DFT results

Task: estimate the r²SCAN+rVV10 result for antipolar orthorhombic (Pbca) Hf0.5Zr0.5O2 with La on 6.25% of the cation sites and compensating vacancies on 1.56% of the O sites (clamped to the polar phase's (111) plane at -3% biaxial strain, in its own lowest orientation, one quasi-random Hf15Zr15La2O63 cell).
Answer: volume per cation 32.76 Å^3 and mean in-plane stress (tensile positive) -12.8 GPa